{"compound": "niobium at the Σ5 (210)[001] symmetric tilt grain boundary in fcc copper", "system": "areal solute density 1/0.86 nm⁻²", "method": "r²SCAN", "remark": "not checked against measurements", "solute segregation energy at the fracture surface, lowest-energy site of both surfaces, relative to a substitutional site in bulk Cu (negative means attraction to the surface) [eV]": -0.46}